GGA-PBEsol predicts that ordered GeS0.2Se0.6Te0.2 (No. 160) (R3m ordering, 7% unlike pairs) has a configurational energy relative to the ordered R3m structure containing 29% unlike pairs of 0.279 meV per atom.

HSE06 gives Al5P2AsSb2 (R3m) (R3m order with 14% unlike pairs) a configurational energy relative to the ordered R3m structure containing 29% unlike pairs of -0.521 meV per atom.